Simulation summary

crystal, space group, case, theory, remark, tungsten-183 isotropic HFCC [MHz]
HfZrO4, Pc, "N on O's site next to W on Hf's site, polar orthorhombic phase, Hf and Zr in alternate (001) planes, charge 0, spin 1/2, on the O site with 2 Hf and 1 Zr at a mean 2.11 Å, about C1 symmetry, nucleus: W with 1 N at 1.77 Å and 5 O at 1.99 to 2.30 Å, part of the defect and with the most spin", PBEsol on HSE06 geometries, "transition-metal guests' couplings missed their lab check; much of the isotropic part may be the PAW potential's error; the PAW potential made test molecules' isotropic parts too large; the orbital term is left out, and may be large; the isotropic part lacks core polarization", -108
monoclinic HfO2, "P2_1/c, monoclinic", "W_Hf–H_i pair, charge +1, spin 1, about C1 symmetry, nucleus: W with 7 O at 2.01 to 2.19 Å, part of the defect and with the most spin", HSE06, "transition-metal guests' couplings missed their lab check; much of the isotropic part may be the PAW potential's error; the PAW potential made test molecules' isotropic parts too large; the orbital term is left out, and may be large; the isotropic part lacks core polarization; in a test radical the isotropic part was over 25% off the all-electron value", -180
ZnGaInO4, "P2/m, monoclinic", "W_In–V_In pair, Ga and Zn ordered in rows, charge -1, spin 1/2, on the In site with 6 O at a mean 2.19 Å and the In site with 6 O at a mean 2.19 Å, about C1 symmetry, nucleus: W with 6 O at 1.81 to 2.16 Å, part of the defect and with the most spin", DD-PBE0 on HSE06 geometries, "transition-metal guests' couplings missed their lab check; sensitive to the k-mesh; much of the isotropic part may be the PAW potential's error; the PAW potential made test molecules' isotropic parts too large; the orbital term is left out, and may be large; the isotropic part lacks core polarization", -163
rutile TiO2, "P4_2/mnm, tetragonal", "point defect W_Ti, charge 0, spin 1, about Cs symmetry, nucleus: W with 6 O at 1.87 to 1.99 Å, part of the defect, 3.61 Å from the atom with the most spin", HSE06, "transition-metal guests' couplings missed their lab check; much of the isotropic part may be the PAW potential's error; the PAW potential made test molecules' isotropic parts too large; the orbital term is left out, and may be large; the isotropic part lacks core polarization; in a test radical the isotropic part was over 25% off the all-electron value", -47.8
diamond (C), -, "point defect W_C, charge 0, spin 1, about Td symmetry, nucleus: W with 12 C at 1.86 to 2.59 Å, part of the defect and with the most spin", DD-PBE0 on HSE06 geometries, "transition-metal guests' couplings missed their lab check; much of the isotropic part may be the PAW potential's error; the PAW potential made test molecules' isotropic parts too large; the orbital term is left out, and may be large; the isotropic part lacks core polarization", -87.0